Simulation summary

Crystal & Space group & System & Functional & Remark & Result & expt. \\
\hline
TlAuC4N4 & C2/m & - & r²SCAN & - & net spin moment 0.00 Bohr magnetons per atom & - \\
TaLiS2 & P21/m & - & r²SCAN & - & crystallographic density D_x 6.49 g/cc; energy relative to competing phases 90 meV per atom; cohesive energy (E_coh) 5.22 eV per atom; density of states at the Fermi energy 0.20 per eV per atom & - \\
NpBa2S6 & I-4m2 & - & r²SCAN & - & average volume per atom 26.6 A^3/atom & - \\
LuTlS2 & R-3m & - & r²SCAN+rVV10 & without LO-TO splitting & highest phonon wavenumber at q = 0 (without LO–TO splitting) 288 cm-1 & - \\
TlYS2 & R-3m & - & r²SCAN+rVV10 & - & net spin moment 0.00 Bohr magnetons per atom & - \\
HgMg2Te3 & I-4m2 & - & r²SCAN+rVV10 & - & net spin moment 0.00 Bohr magnetons per atom & - \\
alpha-ZrNCl & Pmmn & - & vdW-DF-cx & - & crystallographic density D_x 3.87 g/cc; energy relative to competing phases 64 meV per atom & - \\
NbKTeO6 & Pnma & - & r²SCAN & - & average volume per atom 15.1 A^3/atom & - \\
TlSbI4 & P21 & - & HSE06+D3 & - & net spin moment 0.00 Bohr magnetons per atom & - \\
Pb3Br4Cl10 & C2/m & - & r²SCAN+rVV10 & - & crystallographic density D_x 4.25 g/cc; energy relative to competing phases 67 meV per atom; cohesive energy (E_coh) 2.44 eV per atom & - \\
InMg2RbCl6 & Fm-3m & - & HSE06+D3 & - & average volume per atom 24.2 A^3/atom & - \\
nickelphosphide (Ni3P) & - & - & r²SCAN & - & rms group velocity of electrons at the Fermi energy 2.28 10⁵ m/s & - \\
MgCa4 & P63/mmc & - & r²SCAN & - & crystallographic density D_x 1.56 g/cc; energy relative to competing phases 86 meV per atom; cohesive energy (E_coh) 1.96 eV per atom; density of states at the Fermi energy 1.00 per eV per atom & - \\
Cs2ZrI6 & P63mc & - & HSE06 & - & calculated band gap E_g 2.62 eV & - \\
AgNaAs2Te4 & C2/m & - & r²SCAN+rVV10 & - & net spin moment 0.00 Bohr magnetons per atom & - \\
LaOsPO & P4/nmm & - & r²SCAN & - & average volume per atom 17.5 A^3/atom & - \\
Zn3F7 & I-4m2 & - & r²SCAN+rVV10 & - & crystallographic density D_x 4.18 g/cc; energy relative to competing phases 67 meV per atom; cohesive energy (E_coh) 3.42 eV per atom; density of states at the Fermi energy 0.28 per eV per atom & - \\
RbCuO & Cmcm & - & r²SCAN & - & calculated Kane parameter E_p for the transition across the lowest direct bandgap 0.00 eV & - \\
KIBr2 & P4/mmm & - & r²SCAN+rVV10 & - & calculated band gap E_g 0.97 eV & - \\
NiLi3NCl & Pmm2 & - & GGA-PBEsol & - & minimum eigenvalue of the electron-phonon resistivity tensor ρ_e-ph at room temperature 2.10 micro-ohm cm; ratio of the resistivity along the least conductive direction to that along the most conductive 149.11; ρ(300 K) for 8 nm × 8 nm wire 4.3 micro-ohm cm & - \\
M'-TaErO4 & - & - & HSE06 & 4f levels left out & calculated min. direct gap 6.13 eV & - \\
Nb3Ca2RbO10 & P4/mmm & - & r²SCAN & - & crystallographic density D_x 4.37 g/cc; energy relative to competing phases 46 meV per atom; cohesive energy (E_coh) 6.30 eV per atom & - \\
Na2TiSi2O7·2H2O & C2 & - & r²SCAN & - & net spin moment 0.00 Bohr magnetons per atom & - \\
Tl2Li2SiO4 & P21 & - & HSE06 & - & calculated min. direct gap 2.49 eV & - \\
ReWC & P63mc & - & r²SCAN & - & net spin moment 0.00 Bohr magnetons per atom & - \\
AuLi2P & C2/c & - & HSE06 & - & calculated band gap E_g 0.35 eV & - \\
alpha-ThSi2-type LaSi2 & I41/amd & - & PET-MAD, quasi-harmonic to first order (on a structure that the potential relaxed and DFT didn't) & - & direction-averaged linear CTE at room temperature (MLIP) 16.0 ×10⁻⁶ K⁻¹; mean Grüneisen constant at room temperature using a machine-learned force field 1.84; lattice thermal expansion coefficient (1/a)(da/dT) at room temperature with an ML potential 12.0 ×10⁻⁶ K⁻¹; b-axis CTE at room temperature (ML potential) 12.0 ×10⁻⁶ K⁻¹; linear thermal expansion coefficient α_c at room temperature calculated with a machine learning interatomic potential 23.9 ×10⁻⁶ K⁻¹ & linear thermal expansion coefficient = 7.8 10⁻⁶/K (293 to 843 K) \\
TaCoSr2O6 & Fm-3m & - & r²SCAN & - & E_form -2.83 eV per atom & - \\
AuTlTe2 & P4/mbm & - & r²SCAN+rVV10 & - & average volume per atom 31.5 A^3/atom & - \\
ZnMgBa2S4 & Cm & - & r²SCAN+rVV10 & - & E_form -1.87 eV per atom & - \\
Lu2Pb2O7 & Fd-3m & temperature: 300 & Boltzmann equation in PET-MAD, on a structure that the potential relaxed and DFT didn't & - & wave-like tunneling fraction of κ_L at room temperature from the Boltzmann transport equation with a machine learning potential 17 %; MLIP-BTE ratio of four-phonon to total scattering for heat-conducting modes at room temperature 5 %; phonon MFP at 50% of cumulative κ_L at room temperature from the Boltzmann transport equation with an MLIP 27.8 nm & - \\
CdCs2Ge4 & Imm2 & - & r²SCAN+rVV10 & - & average volume per atom 39.1 A^3/atom & - \\